DFT results

| Compound | Space group | System | Method | Mean atomic volume [Å^3/atom] |
|---|---|---|---|---|
| C6H3Cl3 | C2/c, #15 | -2.4% biaxial strain in the (001) plane | HSE06+D3 | 14.9 |